Q: What does TASK on r²SCAN geometries give for hexagonal SiC (4H, P6₃mc) containing 7.6×10²⁰ P atoms/cm³ in place of 1.56% of the C atoms (ordered neutral h-site dopants, 4 Si neighbors, undoped-host lattice (r2SCAN), site sym. 3m, w/o SOC) (remark: not checked against measurements; another form is close in energy, and other methods may prefer it)?
A: The Fermi energy EF above the conduction-band minimum (CBM) is 0.350 eV.

Task: estimate the scalar-relativistic LDA result for a free pair of neutral yttrium and lead atoms (lowest state found, E(AB) − E(A) − E(B)) (remark: not checked against measurements).
Answer: potential energy of interaction with the atoms 0.35 Å apart 10756.0 eV, potential energy of interaction with the atoms 0.4 Å apart 7414.0 eV, potential energy of interaction with the atoms 0.45 Å apart 5195.5 eV, potential energy of interaction with the atoms 0.5 Å apart 3714.3 eV, potential energy of interaction with the atoms 0.6 Å apart 2042.3 eV and potential energy of interaction with the atoms 0.7 Å apart 1201.8 eV

Q: What does transition-state theory on rev-vdW-DF2//r²SCAN+rVV10 give for the reaction Si-H* + SiH4 → Si-SiH3* + H2 on Si(110), with one H on each top Si atom (1.25 nm² cell, gas at 10 Pa) (remark: this method missed its lab check on sticking probabilities; a lower path may exist)?
A: The Arrhenius activation energy of the surface reaction starting from the adsorbed state at 250 °C is 2.45 eV, the common logarithm of the forward reaction rate coefficient (per second, from the adsorbed state) at 250 °C is -11.8, the log10 kr (reverse reaction, kr in s⁻¹) at 250 °C is -14.3 and the log10 of the reaction probability at 250 °C is -24.8.

Task: estimate the scalar-relativistic PBE0 result for an isolated pair of neutral Li and Sc atoms (lowest electronic state found, relative to the separate atoms) (remark: not checked against measurements).
Answer: potential energy of interaction with the atoms 2.2 Å apart -0.026 eV and potential energy of interaction with the atoms 2.4 Å apart -0.239 eV

Q: What does HSE06 hybrid DFT give for F substituting for As in gallium arsenide (lowest-energy structure taken separately for each charge)?
A: The lowest diagonal component of the elastic dipole tensor in its principal axes, for charge state +2 and a Fermi level at the valence band edge (positive if it swells the crystal) is -1.2 eV, the second-largest principal value of the elastic dipole tensor Pij at q = +2 with the Fermi level at the valence band edge (positive sign for expansion) is 6.6 eV and the largest principal elastic dipole component, q = +2, Fermi level referenced to and set at the VBM (positive sign for lattice dilation) is 7.4 eV.

Task: estimate the DFT (PBEsol) result for monoclinic (P21/c) HfO2 with Er on 12.5% of the cation sites and compensating vacancies on 3.12% of the O sites (stress-free, one quasi-random Hf28Er4O62 cell) (remark: not checked against measurements).
Answer: ⟨ε∞⟩ 4.82

Q: What does r²SCAN-D4//PBE0-D3(BJ) give for the gas-phase reaction BiCl3 → BiCl2 + Cl (remark: not checked against measurements)?
A: The enthalpy of bond dissociation at 298 K is 304.6 kJ mol⁻¹.

Q: What does transition-state theory on ωB97M-V//r²SCAN+rVV10 give for the reaction Ru(tmm)(CO)3 → Ru(tmm)(CO)2* + CO (Ru(tmm)(CO)3 = tricarbonyl(trimethylenemethane)ruthenium) at a full inhibitor layer of butanal (bound by butanal → C4H8O*; 0.9 per nm²) on amorphous Si3N4, surface groups: 4.3 NH2/nm² + 4.3 NH/nm² (10 Pa gas pressure, 1.16 nm² cell) (remark: not checked against measurements; an unconfirmed saddle; its edge-sharing tetrahedra may be unusually reactive; one patch of a glass that a learned potential made; the slab has a lower form; with estimated vibrations)?
A: The log10 of the site-normalized net reaction rate in s⁻¹ at 150 °C, with competing channels neglected is -10.9, the log10 of the site-normalized net reaction rate in s⁻¹ at 250 °C, with competing channels neglected is -8.9 and the log10 of the site-normalized net reaction rate in s⁻¹ at 350 °C, with competing channels neglected is -7.5.